Calculated properties

Ti2Sn [P63/mmc], Pb at the Ti position (PbTi) (11-fold site), substitution level 1/24; DFT (LDA) (remark: doubtful: it includes the strain energy of another functional's geometry); substitutional energy 2.66 eV
alpha-NiMoO4 [C2/m], Ga substituting for Ni (site 1 of 2), 1 in 4; r2SCAN+rVV10; substitutional energy -0.66 eV
MgMoN2 [P63/mmc], vanadium at the Mg position, substitution level 1/8; DFT-PBEsol; substitutional energy 1.84 eV
PtAu3 [P-6m2], Ag at the Pt position (AgPt), substitution level 1/9; DFT (LDA) (remark: doubtful: it includes the strain energy of another functional's geometry); substitutional energy 0.08 eV
tolovkite (IrSbS), Br at the S position (BrS), substitution level 1/8; r2SCAN+D3(BJ)-ATM; substitutional energy 2.21 eV
Ga7AlSe6S2 [P3m1], Bi substituting for S (next to 3 Ga), 1 in 6; optB88-vdW (remark: doubtful: it includes the strain energy of another functional's geometry); substitutional energy 2.55 eV
A15 Mo3Sn [Pm-3n], Mn substituting for Mo, 1 in 24; DFT-HSE06 (remark: doubtful: it includes the strain energy of another functional's geometry); substitutional energy 0.52 eV
tungsten (W) [Pm-3n], substitutional Pd atom (PdW) (12-fold site), substitution level 1/32; r2SCAN+rVV10; substitutional energy 0.42 eV
Mg2HfZrN4 [P2/m], Y substituting for Zr, 1 in 4; DFT (LDA) (remark: doubtful: it includes the strain energy of another functional's geometry); substitutional energy 2.19 eV
CaAuAs [P31m], Ge at the As position (GeAs) (next to 3 Au and 6 Ca), substitution level 1/9; DFT-PBEsol; substitutional energy 0.69 eV
HfAlC2 [P4/mmm], Zn at the Al position (ZnAl), substitution level 1/8; DFT-r2SCAN; substitutional energy 2.09 eV
Pt2AuZn7 [P3m1], Ni at the Pt position (NiPt) (8-fold site), substitution level 1/6; DFT (LDA) (remark: doubtful: it includes the strain energy of another functional's geometry); substitutional energy 1.32 eV